Calculated properties

Task: estimate the r²SCAN result for LaCo₂B₂ (I4/mmm).
Answer: ω_max 641 cm-1, phonon band center 336 cm-1, Debye temperature from the mean phonon frequency 644 K, maximum phonon gap width Δω_max 110 cm-1, zero-point vibrational energy (ZPVE) 62.4 meV/atom and constant-volume specific heat (Cv, 298 K) 0.350 J/(g K)